[DD-RSH-CAM] 2H-MoTe2 (P63/mmc), interstitial Au (remark: a lower state may be missing; a charge may not be stable; this method missed its lab check on levels): zero-phonon line energy E_ZPL for capture of a hole by the defect with charge 0 = 0.89 eV, Franck-Condon shift d_FC for capture of a hole by a center of charge 0 = 0.15 eV, emission peak energy for radiative hole capture in charge state 0 = 0.74 eV, full width at half maximum of the emission band at 300 K for hole capture at charge 0 = 0.21 eV
[r2SCAN with HSE06 band edges] rhombohedral BaO3Ti (R3m), ruthenium-for-titanium substitution (RuTi): zero-phonon line energy E_ZPL for capture of a hole by the defect with charge 0 = 2.20 eV, Franck-Condon shift d_FC for capture of a hole by a center of charge 0 = 0.84 eV, average phonon energy ⟨ħω⟩ for hole trapping at a defect of charge 0 = 70 meV, Huang–Rhys factor (lower bound) for hole capture in the 0 charge state = 11.9, classical NMP hole-capture barrier (initial charge state 0) = 0.56 eV, full width at half maximum of the emission band at 300 K for hole capture at charge 0 = 0.61 eV